Computed values

formula & space group & system & functional & result & observed \\
\hline
Ba$_2$HfMoO$_6$ & P4/mmm, no. 123 & - & HSE06 & density 7.70 g/cm³ & - \\
Cs$_2$La$_3$YCl$_{14}$ & Cmcm, no. 63 & - & r2SCAN+rVV10 & density 3.61 g/cm³; energy above competing phases 48 meV/atom; cohesive energy 4.56 eV/atom & - \\
RaBiO$_3$ & Pm$\bar{3}$m, no. 221 & - & r²SCAN & density 9.37 g/cm³; cohesive energy 4.39 eV/atom; states at Fermi level 0.165 per eV per atom & - \\
La$_2$O$_2$Se & I4/mmm, no. 139 & - & PBE & density 6.18 g/cm³; energy above competing phases 13 meV/atom; cohesive energy 6.55 eV/atom & - \\
LaLu$_2$BiO$_6$ & R3, no. 146 & - & PBE & density 8.54 g/cm³; energy above competing phases 48 meV/atom; cohesive energy 6.26 eV/atom & - \\
Ca$_2$Cd$_3$Zn & P6$_3$/mmc, no. 194 & - & r²SCAN & density 5.67 g/cm³; energy above competing phases 26 meV/atom; cohesive energy 1.81 eV/atom; states at Fermi level 0.44 per eV per atom & - \\
PaF$_4$ & P2$_1$3, no. 198 & - & r²SCAN & density 6.71 g/cm³; energy above competing phases 116 meV/atom; cohesive energy 6.00 eV/atom & PaF4 (C2/c): density = 6.38 g/cm³ (298 K) \\
α-USi$_2$ & - & - & r²SCAN & density 8.75 g/cm³; energy above competing phases 9 meV/atom; cohesive energy 5.34 eV/atom; states at Fermi level 0.81 per eV per atom & density = 8.98 g/cm³ (body-centred tetragonal, theoretical density) \\
TiSnF$_8$ & P$\bar{1}$, no. 2 & - & r2SCAN+rVV10 & density 4.16 g/cm³; cohesive energy 4.67 eV/atom & - \\
LiVO(PO$_4$) & P1, no. 1 & - & r2SCAN+U+rVV10 & density 3.36 g/cm³; energy above competing phases -27 meV/atom & - \\
Na3TaO4 & P2/c & - & r²SCAN & density 5.42 g/cm³; energy above competing phases -95 meV/atom; cohesive energy 5.33 eV/atom & - \\
KAsF$_6$ & R$\bar{3}$, no. 148 & - & r²SCAN & density 3.43 g/cm³; energy above competing phases -243 meV/atom; cohesive energy 3.77 eV/atom & - \\
KRuO$_3$ & R$\bar{3}$, no. 148 & - & r²SCAN & density 4.29 g/cm³; energy above competing phases 13 meV/atom; cohesive energy 4.53 eV/atom & - \\
MgNi3 & I4/mmm & - & r²SCAN & density 7.05 g/cm³; cohesive energy 3.91 eV/atom; states at Fermi level 0.776 per eV per atom & - \\
La$_2$Cu$_2$Tl & P4/mbm, no. 127 & - & PBE & density 8.12 g/cm³; energy above competing phases 9 meV/atom; cohesive energy 3.80 eV/atom; states at Fermi level 0.76 per eV per atom & - \\
Sr$_2$CaF$_6$ & P3$_1$12, no. 151 & - & r²SCAN & density 3.99 g/cm³; energy above competing phases 12 meV/atom; cohesive energy 5.45 eV/atom & - \\
LaFeIrSi$_2$ & I$\bar{4}$m2, no. 119 & - & r²SCAN & density 8.53 g/cm³; energy above competing phases 28 meV/atom; cohesive energy 5.81 eV/atom; states at Fermi level 0.60 per eV per atom & - \\
K$_4$Li$_2$HgS$_4$ & I4/mmm, no. 139 & - & r2SCAN+rVV10 & density 2.84 g/cm³; cohesive energy 3.04 eV/atom & - \\
Li$_3$Ni$_2$OsO$_6$ & C2/m, no. 12 & - & r²SCAN & density 6.47 g/cm³; energy above competing phases -7 meV/atom; cohesive energy 4.86 eV/atom & - \\
Bi2CoFeO6 & P4mm & - & r2SCAN+U & density 7.91 g/cm³; energy above competing phases 34 meV/atom & - \\
Zr2AgB2 & P63/mmc & - & r²SCAN & density 7.11 g/cm³; energy above competing phases 98 meV/atom; cohesive energy 5.92 eV/atom; states at Fermi level 0.50 per eV per atom & - \\
NaTiF4 & Cmmm & - & r²SCAN & density 3.10 g/cm³; energy above competing phases 6 meV/atom; cohesive energy 5.01 eV/atom & - \\
LiTi2Cl6 & P-1 & - & r2SCAN+U+rVV10 & density 2.65 g/cm³ & - \\
Li4Cu3PS3 & P3m1 & no spin & r²SCAN & density 3.25 g/cm³; cohesive energy 3.43 eV/atom; states at Fermi level 0.439 per eV per atom & - \\
Hf(TeO$_3$)F$_2$ & P$\bar{1}$, no. 2 & - & r2SCAN+D4 & density 7.55 g/cm³; energy above competing phases 11 meV/atom & - \\
Sc$_2$Al$_4$O$_9$ & P$\bar{3}$c1, no. 165 & - & r²SCAN & density 3.97 g/cm³; cohesive energy 6.62 eV/atom & - \\
RbAlO2 & P2/m & - & r²SCAN & density 3.69 g/cm³; energy above competing phases 61 meV/atom & - \\
SmMgTl & P$\bar{6}$2m, no. 189 & - & r²SCAN & density 7.98 g/cm³; energy above competing phases -134 meV/atom; states at Fermi level 0.10 per eV per atom & - \\
Na$_3$PaSe$_4$ & I$\bar{4}$3m, no. 217 & - & r2SCAN+rVV10 & density 4.98 g/cm³; cohesive energy 4.14 eV/atom & - \\
Ta$_2$HgAs & P4/nmm, no. 129 & - & r2SCAN+rVV10 & density 13.56 g/cm³; energy above competing phases 82 meV/atom; cohesive energy 5.41 eV/atom; states at Fermi level 0.29 per eV per atom & - \\
Al$_2$Te$_3$ & Cc, no. 9 & - & r2SCAN+rVV10 & density 4.55 g/cm³; energy above competing phases 6 meV/atom; cohesive energy 3.52 eV/atom & Al2Te3 (phase not stated): density = 4.54 g/cm³, cohesive energy = 3.36 eV per atom (heats of formation) \\
GdRe$_4$GeSi & Amm2, no. 38 & - & r²SCAN & density 13.97 g/cm³; energy above competing phases -8 meV/atom; cohesive energy 6.50 eV/atom; states at Fermi level 0.61 per eV per atom & - \\